DFT results

gas-phase reaction NF2Cl → NF2 + Cl
functional: ωB97M(2)//PBE0-D3(BJ)
remark: not checked against measurements
bond dissociation enthalpy at 298 K: 144.2 kJ/mol

gas-phase reaction BiH2(NMe2) → BiH2 + NMe2
functional: PBE0-D3(BJ)
remark: not checked against measurements
bond dissociation enthalpy at 298 K: 155.9 kJ/mol
ΔS(298 K, 1 bar) for the reaction: 168 J/(mol K)